Computed values

Q: What does r²SCAN give for a neutral Mo-on-Nb antisite (site 1 of 2) in TaNb3Mo4 (Pmmm) (32-atom cell)?
A: The mean outward NN displacement Δr around the defect is -0.024 Å and the maximum displacement of a host atom from its unrelaxed position is 0.025 Å.

Q: What does r²SCAN give for a neutral Al vacancy in Pd3Al (I4/mcm) (32-atom cell)?
A: The mean outward NN displacement Δr around the defect is -0.018 Å and the maximum displacement of a host atom from its unrelaxed position is 0.085 Å.

Q: What does r²SCAN give for a neutral missing Al atom (v_Al) (next to 4 Al, 2 Ru and 8 Ti) in Al2 Ru3 Ta1 Ti4 (P4mm) (periodic cell with 40 atoms)?
A: The mean outward NN displacement Δr around the defect is -0.065 Å and the maximum displacement of a host atom from its unrelaxed position is 0.220 Å.

Q: What does r²SCAN give for a neutral missing N atom (v_N) (site 1 of 2) in C6 Hf7 N2 Ti1 (Cm) (periodic cell with 32 atoms)?
A: The mean outward NN displacement Δr around the defect is 0.037 Å and the maximum displacement of a host atom from its unrelaxed position is 0.045 Å.

Task: estimate the r²SCAN result for a neutral missing Mo atom (v_Mo) (next to 7 Mo and 7 Nb) in Mo4 Nb3 (R3m) (periodic cell with 28 atoms).
Answer: mean outward NN displacement Δr around the defect -0.001 Å and maximum displacement of a host atom from its unrelaxed position 0.030 Å

Task: estimate the r²SCAN result for neutral Cr on the vanadium site (Cr_V) (8-fold site) in Cr1 V4 W3 (P4/mmm) (periodic cell with 32 atoms).
Answer: mean outward NN displacement Δr around the defect -0.016 Å and maximum displacement of a host atom from its unrelaxed position 0.017 Å

Task: estimate the r²SCAN result for a neutral missing Br atom (v_Br) (6-fold site) in Br3 I2 Tl5 (C2/m) (periodic cell with 30 atoms).
Answer: mean outward NN displacement Δr around the defect -0.160 Å and maximum displacement of a host atom from its unrelaxed position 0.272 Å

Task: estimate the r²SCAN result for a neutral missing Cu atom (v_Cu) in Cu1 Rh1 Si2 Zr1 (I-4m2) (periodic cell with 25 atoms).
Answer: mean outward NN displacement Δr around the defect -0.079 Å and maximum displacement of a host atom from its unrelaxed position 0.213 Å

Task: estimate the r²SCAN result for neutral Cd on the Hg site (Cd_Hg) in Cd1 Hg1 S1 Te1 (R3m) (periodic cell with 28 atoms).
Answer: mean outward NN displacement Δr around the defect -0.024 Å and maximum displacement of a host atom from its unrelaxed position 0.042 Å

Task: estimate the r²SCAN result for neutral Zr on the Ti site (Zr_Ti) (site 1 of 4) in N6 Nb1 Ti4 Zr1 (P3m1) (periodic cell with 48 atoms).
Answer: mean outward NN displacement Δr around the defect 0.067 Å

Task: estimate the r²SCAN result for a neutral missing S atom (v_S) (site 4 of 4) in Cd1 S6 Te2 Zn7 (Cm) (periodic cell with 32 atoms).
Answer: mean outward NN displacement Δr around the defect 0.019 Å and maximum displacement of a host atom from its unrelaxed position 0.682 Å

Task: estimate the r²SCAN result for a neutral Al-on-Sb antisite in Y6AlSb2 (P-62m) (27-atom cell).
Answer: mean outward NN displacement Δr around the defect -0.044 Å and maximum displacement of a host atom from its unrelaxed position 0.085 Å

Task: estimate the r²SCAN result for neutral La on the Rh site (La_Rh) in Ge1 La5 Rh2 (Fmmm) (periodic cell with 32 atoms).
Answer: mean outward NN displacement Δr around the defect 0.183 Å and maximum displacement of a host atom from its unrelaxed position 0.367 Å

Task: estimate the r²SCAN result for neutral Hf on the Nb site (Hf_Nb) in Hf1 Nb1 Rh6 (P4/mmm) (periodic cell with 32 atoms).
Answer: mean outward NN displacement Δr around the defect 0.028 Å and maximum displacement of a host atom from its unrelaxed position 0.030 Å

Task: estimate the r²SCAN result for a neutral missing Bi atom (v_Bi) in Bi1 Mg1 Rb1 (P4/nmm) (periodic cell with 24 atoms).
Answer: mean outward NN displacement Δr around the defect -0.086 Å and maximum displacement of a host atom from its unrelaxed position 0.093 Å

Task: estimate the r²SCAN result for a neutral missing Ge atom (v_Ge) (site 1 of 4) in Ge7 Si1 (P-4m2) (periodic cell with 32 atoms).
Answer: mean outward NN displacement Δr around the defect -0.219 Å and maximum displacement of a host atom from its unrelaxed position 0.315 Å

Task: estimate the r²SCAN result for neutral Sc on the Mo site (Sc_Mo) in B2 Mo1 Sc1 (Amm2) (periodic cell with 28 atoms).
Answer: mean outward NN displacement Δr around the defect 0.039 Å and maximum displacement of a host atom from its unrelaxed position 0.046 Å

Task: estimate the r²SCAN result for a neutral missing Si atom (v_Si) (site 4 of 7) in C7 Ge1 Si7 Sn1 (Cm) (periodic cell with 48 atoms) (remark: doubtful: the result may have an error that comes from the set-up or the analysis).
Answer: mean outward NN displacement Δr around the defect 0.226 Å

Q: What does r²SCAN give for a neutral missing vanadium atom (Va_V) (site 1 of 5) in Ir1 V11 (C2/m) (periodic cell with 24 atoms)?
A: The mean outward NN displacement Δr around the defect is -0.097 Å and the maximum displacement of a host atom from its unrelaxed position is 0.104 Å.

Task: estimate the r²SCAN result for a neutral Al vacancy (next to 11 Al and 1 In) in InAl8 (I4/mmm) (27-atom cell).
Answer: mean outward NN displacement Δr around the defect -0.036 Å and maximum displacement of a host atom from its unrelaxed position 0.277 Å

Task: estimate the r²SCAN+D3(BJ) result for a neutral Cl vacancy in SbTeCl (P3m1) (27-atom cell).
Answer: mean outward NN displacement Δr around the defect -0.128 Å and maximum displacement of a host atom from its unrelaxed position 0.249 Å

Task: estimate the r²SCAN result for a neutral missing Nb atom (v_Nb) (site 2 of 5) in Fe1 Nb14 Pt1 (P4/mmm) (periodic cell with 32 atoms).
Answer: mean outward NN displacement Δr around the defect -0.111 Å and maximum displacement of a host atom from its unrelaxed position 0.114 Å

Task: estimate the r²SCAN result for a neutral missing In atom (v_In) in Cu9 In2 Zr1 (R-3m) (periodic cell with 36 atoms).
Answer: mean outward NN displacement Δr around the defect -0.023 Å and maximum displacement of a host atom from its unrelaxed position 0.221 Å

Q: What does r²SCAN give for a neutral C vacancy (site 1 of 2) in TaNb2CN2 (P3m1) (48-atom cell)?
A: The mean outward NN displacement Δr around the defect is 0.018 Å and the maximum displacement of a host atom from its unrelaxed position is 0.040 Å.

Q: What does r²SCAN give for a neutral missing As atom (v_As) in As2 Fe1 Nb6 (P31m) (periodic cell with 27 atoms)?
A: The mean outward NN displacement Δr around the defect is 0.018 Å and the maximum displacement of a host atom from its unrelaxed position is 0.118 Å.

Q: What does r²SCAN give for a neutral Hg vacancy (next to 2 Se and 2 Te) in Hg3SSeTe (Imm2) (30-atom cell)?
A: The mean outward NN displacement Δr around the defect is -0.449 Å and the maximum displacement of a host atom from its unrelaxed position is 0.826 Å.

Task: estimate the r²SCAN result for a neutral Ca vacancy in CaRhCu4 (F-43m) (24-atom cell).
Answer: mean outward NN displacement Δr around the defect -0.076 Å and maximum displacement of a host atom from its unrelaxed position 0.090 Å

Task: estimate the r²SCAN result for a neutral missing Rh atom (v_Rh) (13-fold site) in Hf2 Rh3 Y1 (P4/mmm) (periodic cell with 24 atoms).
Answer: mean outward NN displacement Δr around the defect -0.010 Å and maximum displacement of a host atom from its unrelaxed position 0.097 Å

Task: estimate the r²SCAN result for a neutral missing Zn atom (v_Zn) (site 1 of 5) in Ca2 Ni1 Zn7 (P-4m2) (periodic cell with 30 atoms).
Answer: mean outward NN displacement Δr around the defect -0.581 Å and maximum displacement of a host atom from its unrelaxed position 0.679 Å

Q: What does r²SCAN give for a neutral missing Au atom (v_Au) in Au2 La3 Rh7 (C2/m) (periodic cell with 36 atoms)?
A: The mean outward NN displacement Δr around the defect is -0.069 Å and the maximum displacement of a host atom from its unrelaxed position is 0.338 Å.

Q: What does r²SCAN give for a neutral Ag vacancy in K4Ag2SbBi (Amm2) (32-atom cell)?
A: The mean outward NN displacement Δr around the defect is 0.082 Å and the maximum displacement of a host atom from its unrelaxed position is 0.176 Å.

Q: What does r²SCAN give for a neutral missing Ag atom (v_Ag) (site 1 of 3) in Ag5 Al1 (Cmmm) (periodic cell with 36 atoms)?
A: The mean outward NN displacement Δr around the defect is -0.058 Å and the maximum displacement of a host atom from its unrelaxed position is 0.150 Å.